DFT results

| Formula | System | Method | Remark | Result |
|---|---|---|---|---|
| hexagonal GaN | Mn dopant on a Ga site next to an As dopant on a N site, charge 0, spin 2, about C3v symmetry, nucleus: Ga with 4 N at 1.94 to 2.01 Å, 4.55 Å from the atom with the most spin | PBEsol on HSE06 geometries | - | quadrupole coupling eQVzz/h of ⁶⁹Ga 13.8 MHz; net spin on the atom (in its Voronoi cell) 0.001 electrons |
| beta-Ga2O3 | Zn dopant on a Ga site next to a Sn dopant on a Ga site, charge +1, spin 1/2, on the Ga site with 4 O at a mean 1.84 Å and the Ga site with 6 O at a mean 2.00 Å, about Cs symmetry, nucleus: Ga with 6 O at 1.88 to 2.10 Å, 4.36 Å from the atom with the most spin, mean of 2 alike | PBEsol on HSE06 geometries | the sign means little, as η is near 1 | quadrupole coupling eQVzz/h of ⁶⁹Ga 15.8 MHz |